| crystal | system | functional | remark | result |
|---|---|---|---|---|
| gaseous MgCl(OEt) | name: chloro(ethoxo)magnesium | binary-encounter-Bethe (BEB) theory on G0W0 levels//ωB97X-D3(BJ) | this method missed its lab check | peak total electron-impact ionization cross section 13.9 Å² |
| gaseous GeH3(NHMe) | name: (methylamino)germane | binary-encounter-Bethe (BEB) theory on Hartree-Fock orbitals with an ωB97M-V threshold | this method missed its lab check | peak total electron-impact ionization cross section 9.72 Å² |
| gaseous B(GeH3)Cl2 | name: dichloro(germyl)borane | binary-encounter-Bethe (BEB) theory on G0W0 levels//ωB97X-D3(BJ) | this method missed its lab check | peak total electron-impact ionization cross section 13.2 Å² |
| gaseous BCl2(NSi2H6) | name: dichloro(disilylamino)borane | binary-encounter-Bethe (BEB) theory on G0W0 levels//ωB97X-D3(BJ) | this method missed its lab check | peak total electron-impact ionization cross section 18.7 Å² |
| gaseous PH(tBu) | name: (tert-butyl)hydridophosphorus | binary-encounter-Bethe (BEB) theory on G0W0 levels//ωB97X-D3(BJ) | this method missed its lab check | peak total electron-impact ionization cross section 16.1 Å² |
| gaseous IrI | name: iridium monoiodide | binary-encounter-Bethe (BEB) theory on G0W0 levels//ωB97X-D3(BJ) | not checked against measurements | peak total electron-impact ionization cross section 13.3 Å²; electron energy at the peak of the ionization cross section 58 eV |
| gaseous Bi(SH) | name: (sulfanyl)bismuth | binary-encounter-Bethe (BEB) theory on G0W0 levels//ωB97X-D3(BJ) | this method missed its lab check | peak total electron-impact ionization cross section 10.1 Å² |
| gaseous GeH2Et | name: ethyldihydridogermanium | binary-encounter-Bethe (BEB) theory on Hartree-Fock orbitals with an ωB97M-V threshold | this method missed its lab check | peak total electron-impact ionization cross section 10.0 Å² |
| gaseous Mo(EtCp)(CO)2(NO) | name: dicarbonyl(ethylcyclopentadienyl)(nitrosyl)molybdenum | binary-encounter-Bethe (BEB) theory on G0W0 levels//ωB97X-D3(BJ) | not checked against measurements | peak total electron-impact ionization cross section 32.5 Å²; electron energy at the peak of the ionization cross section 78 eV |
| gaseous SnCl2(CO) | name: carbonyldichlorotin | binary-encounter-Bethe (BEB) theory on Hartree-Fock orbitals with an ωB97M-V threshold | this method missed its lab check | peak total electron-impact ionization cross section 12.6 Å² |
| gaseous IrF | name: iridium monofluoride | binary-encounter-Bethe (BEB) theory on G0W0 levels//ωB97X-D3(BJ) | not checked against measurements | peak total electron-impact ionization cross section 8.32 Å²; electron energy at the peak of the ionization cross section 78 eV |
| gaseous Zn(OH)(hfac) | name: (hexafluoroacetylacetonato)(hydroxo)zinc | binary-encounter-Bethe (BEB) theory on G0W0 levels//ωB97X-D3(BJ) | this method missed its lab check | peak total electron-impact ionization cross section 21.9 Å² |
| gaseous SOBr | name: bromooxosulfur | binary-encounter-Bethe (BEB) theory on G0W0 levels//ωB97X-D3(BJ) | this method missed its lab check | peak total electron-impact ionization cross section 8.75 Å² |
| gaseous RuH2(CO)3 | name: tricarbonyldihydridoruthenium | binary-encounter-Bethe (BEB) theory on G0W0 levels//ωB97X-D3(BJ) | not checked against measurements | peak total electron-impact ionization cross section 15.7 Å²; electron energy at the peak of the ionization cross section 85 eV |
| gaseous SnH2(NMe2)2 | name: bis(dimethylamido)dihydridotin | binary-encounter-Bethe (BEB) theory on Hartree-Fock orbitals with an ωB97M-V threshold | this method missed its lab check | peak total electron-impact ionization cross section 20.1 Å² |
| gaseous Mo(CO)4(py) | name: tetracarbonyl(pyridine)molybdenum | binary-encounter-Bethe (BEB) theory on G0W0 levels//ωB97X-D3(BJ) | not checked against measurements | peak total electron-impact ionization cross section 32.4 Å²; electron energy at the peak of the ionization cross section 80 eV |
| gaseous Mg(tBu)2 | name: bis(tert-butyl)magnesium | binary-encounter-Bethe (BEB) theory on Hartree-Fock orbitals with an ωB97M-V threshold | this method missed its lab check | peak total electron-impact ionization cross section 25.2 Å² |
| gaseous PH2(NCO) | name: (isocyanato)phosphine | binary-encounter-Bethe (BEB) theory on Hartree-Fock orbitals with an ωB97M-V threshold | this method missed its lab check | peak total electron-impact ionization cross section 7.91 Å² |
| gaseous InMe(SMe) | name: (methanethiolato)(methyl)indium | binary-encounter-Bethe (BEB) theory on G0W0 levels//ωB97X-D3(BJ) | this method missed its lab check | peak total electron-impact ionization cross section 15.7 Å² |
| gaseous SiCl2BrI | name: bromodichloroiodosilane | binary-encounter-Bethe (BEB) theory on Hartree-Fock orbitals with an ωB97M-V threshold | this method missed its lab check | peak total electron-impact ionization cross section 17.2 Å² |
| gaseous Ti(SH) | name: (sulfanyl)titanium | binary-encounter-Bethe (BEB) theory on G0W0 levels//ωB97X-D3(BJ) | not checked against measurements | peak total electron-impact ionization cross section 10.0 Å²; electron energy at the peak of the ionization cross section 58 eV |
| gaseous SiI(NMe2)3 | name: tris(dimethylamino)iodosilane | binary-encounter-Bethe (BEB) theory on G0W0 levels//ωB97X-D3(BJ) | this method missed its lab check | peak total electron-impact ionization cross section 34.6 Å² |
| gaseous TaOBr | name: bromooxotantalum | binary-encounter-Bethe (BEB) theory on G0W0 levels//ωB97X-D3(BJ) | not checked against measurements; a ground state's spin is unsure | peak total electron-impact ionization cross section 11.1 Å²; electron energy at the peak of the ionization cross section 67 eV |
| gaseous Ge(GeH3)Cl3 | name: trichloro(germyl)germane | binary-encounter-Bethe (BEB) theory on G0W0 levels//ωB97X-D3(BJ) | this method missed its lab check | peak total electron-impact ionization cross section 18.0 Å² |